| formula | case | theory | remark | result |
|---|---|---|---|---|
| unpassivated Si(111)-2×2 surface with silicon adatoms | reaction GeH3CH3(g) → GeH2CH3* + H* (dissociative adsorption; GeH2CH3 goes to the Si rest atom and H to the Si adatom) at an adatom and the nearest rest atom (bare Si and bare Si), 1.54 nm² cell | transition-state theory on r2SCAN+rVV10 | this method missed its lab check on barriers | lg(k/s⁻¹), adsorbed state → TS, at 800 °C 8.4 |
| (010)-oriented β-Ga2O3 with a hydroxylated surface, 5.8 terminal and 5.8 bridge-bonded OH per nm² | reaction O-GaEt2* + N2O → O-GaEt(OEt)* + N2 (oxidant's insertion; following O-H* + GaEt3 → O-GaEt2* + C2H6; the grafted Ga is bonded to one O and one OH of the surface), 1.37 nm² cell | transition-state theory on ωB97M-V//r2SCAN+rVV10 | not checked against measurements | lg(k/s⁻¹), adsorbed state → TS, at 300 °C -8.4; lg(k/s⁻¹), adsorbed state → TS, at 400 °C -5.3 |
| amorphous SiO2 with 4.1 OH/nm² | reaction O-H* + O-Co(iPr-amd)* → (O)2Co* + HiPr-amd (later ligand exchange; following O-H* + Co(iPr-amd)2 → O-Co(iPr-amd)* + HiPr-amd; the grafted Co is bonded to one O of the surface; iPr-amd = N,N'-diisopropylacetamidinato), 1.45 nm² cell | transition-state theory on ωB97M-V//r2SCAN+rVV10 | r2SCAN+rVV10 missed its lab check on barriers; a spin crossing wasn't calculated; may be largely strain; one patch of a glass that a learned potential made; the products lie above the transition state; the reference surface isn't in its lowest form | log10 of the rate coefficient in s⁻¹ for crossing the barrier from the path's starting point at 100 °C 12.0; log10 of the rate coefficient in s⁻¹ for crossing the barrier from the path's starting point at 200 °C 12.1; log10 of the rate coefficient in s⁻¹ for crossing the barrier from the path's starting point at 300 °C 12.1; log10 of the rate coefficient in s⁻¹ for crossing the barrier from the path's starting point at 400 °C 12.2 |
| hydroxylated α-Al2O3(0001) surface with 15.3 nm⁻² of bridging OH | reaction O-Al(iBu)2* + H2O → O-Al(iBu)(OH)* + isobutane (co-reactant's ligand exchange; following O-H* + Al(iBu)3 → O-Al(iBu)2* + isobutane; the grafted Al is bonded to one O and one OH of the surface), 1.37 nm² cell | transition-state theory on rev-vdW-DF2//r2SCAN+rVV10 | r2SCAN+rVV10 missed its lab check on barriers | log10(kf/s⁻¹) at 300 °C starting from the adsorbed pre-reaction complex 5.7; log10(kf/s⁻¹) at 400 °C starting from the adsorbed pre-reaction complex 6.6 |
| β-Si3N4(0001) with 6.0 NH2 and 6.0 NH per nm² | etch step (*N)2(*NH)Sn(NH2) + HCl(g) → (*N)2(*NH)SnCl + NH3(g) (HCl replacing NH2; Sn in place of the reacting Si atom), 1.50 nm² cell | transition-state theory on RPBE//r2SCAN+rVV10 | r2SCAN+rVV10 missed its lab check on barriers; a higher saddle may lie on the way; the saddle covers only a later part of the step | log₁₀[k(25 °C)/s⁻¹] for crossing the barrier from the path's starting point 11.4 |
| GaN(10-10), with one NH2 on each top Ga and one H on each top N | reaction N-GaMe2* + NH3 + NH3 → N-GaMe(NH2)* + CH4 + NH3 (co-reactant's ligand exchange; following N-H* + GaMe3 → N-GaMe2* + CH4; the grafted Ga is bonded to one N and one NH2 of the surface), 0.99 nm² cell | transition-state theory on rev-vdW-DF2//r2SCAN+rVV10 | r2SCAN+rVV10 missed its lab check on barriers; a higher saddle may lie on the way; a lower path may exist | log10(kf/s⁻¹) at 100 °C starting from the adsorbed pre-reaction complex -17.4; log10(kf/s⁻¹) at 200 °C starting from the adsorbed pre-reaction complex -11.4; log10(kf/s⁻¹) at 300 °C starting from the adsorbed pre-reaction complex -7.4; log10(kf/s⁻¹) at 400 °C starting from the adsorbed pre-reaction complex -4.7 |
| clean (-111) face of m-HfO2 | reaction SiH3(NSi2H6) → SiH3* + NSi2H6* (dissociative adsorption), 1.31 nm² cell | transition-state theory on HSE06-D3(BJ)//r2SCAN+rVV10 | r2SCAN+rVV10 missed its lab check on barriers; a higher saddle may lie on the way | log10(kf/s⁻¹) at 100 °C starting from the adsorbed pre-reaction complex 10.1; log10(kf/s⁻¹) at 200 °C starting from the adsorbed pre-reaction complex 10.8; log10(kf/s⁻¹) at 300 °C starting from the adsorbed pre-reaction complex 11.3; log10(kf/s⁻¹) at 400 °C starting from the adsorbed pre-reaction complex 11.6 |
| (111) surface of germanium with every outermost atom terminated by a single hydrogen atom | etch step (*Ge)GeH2F → *GeH + GeHF(g) (GeHF leaving), 1.25 nm² cell | transition-state theory on r2SCAN+rVV10 | this method missed its lab check on barriers; the products lie above the transition state | common logarithm of the barrier-crossing rate coefficient in s⁻¹ at 25 °C -13.4; common logarithm of the barrier-crossing rate coefficient in s⁻¹ at 250 °C -2.1; common logarithm of the barrier-crossing rate coefficient in s⁻¹ at 600 °C 4.0 |
| hydroxylated monoclinic ZrO2(-111), with 4.5 bridging OH per nm² | reaction O-H* + HfCp(NMe2)3 → O-Hf(C5H5)(NMe2)2* + HNMe2 (first ligand exchange), 1.33 nm² cell | transition-state theory on r2SCAN+rVV10 | this method missed its lab check on barriers | log10(kf/s⁻¹) at 100 °C starting from the adsorbed pre-reaction complex 9.3; log10(kf/s⁻¹) at 200 °C starting from the adsorbed pre-reaction complex 10.1; log10(kf/s⁻¹) at 300 °C starting from the adsorbed pre-reaction complex 10.6; log10(kf/s⁻¹) at 400 °C starting from the adsorbed pre-reaction complex 11.0 |
| 2×1-reconstructed Si0.5Ge0.5(100) surface, one Cl per dimer atom | etch step (*Si)GeCl3 + Cl(g) → *Si• + GeCl4(g) (Cl• breaking the last Ge-Si back bond, from the Ge side; once the site has reacted with 2 Cl2), at a site where one Ge atom starts bonded to Cl at 2.17, Cl at 2.18, Cl at 2.19, Si at 2.53 Å, 1.22 nm² cell | transition-state theory on HSE06-D3(BJ)//r2SCAN+rVV10 | this method missed its lab check on barriers; a lower path may exist; includes the strain of a crowded layer; one random arrangement of the alloy; semilocal DFT tends to lower or remove radicals' barriers | log10 of the rate coefficient in s⁻¹ for crossing the activation barrier from the adsorbed state, 25 °C 2.8; log10 of the rate coefficient in s⁻¹ for crossing the activation barrier from the adsorbed state, 250 °C 6.9; log10 of the rate coefficient in s⁻¹ for crossing the activation barrier from the adsorbed state, 600 °C 9.1 |
| Ir(111) clean surface | reaction TiCl4 → TiCl3* + Cl* (dissociative adsorption), 1.02 nm² cell | transition-state theory on rev-vdW-DF2//r2SCAN+rVV10 | r2SCAN+rVV10 missed its lab check on barriers; a lower path may exist | lg(k/s⁻¹), adsorbed state → TS, at 100 °C 8.6; lg(k/s⁻¹), adsorbed state → TS, at 200 °C 9.5; lg(k/s⁻¹), adsorbed state → TS, at 300 °C 10.1; lg(k/s⁻¹), adsorbed state → TS, at 400 °C 10.5 |
| 4H-SiC(000-1):H (1 H per top C) | etch step (*Si)3CH + NF2(g) → (*Si)3C• + NHF2(g) (NF2• taking H), 0.98 nm² cell | transition-state theory on HSE06-D3(BJ)//r2SCAN+rVV10 with a CCSD(T) cluster correction | this method missed its lab check on barriers; its electronic state is in doubt; on the hexagonally stacked one of this polytype's two terraces; semilocal DFT tends to lower or remove radicals' barriers; the products lie above the transition state | log₁₀[k(25 °C)/s⁻¹] for reaction from the adsorbed complex -4.1 |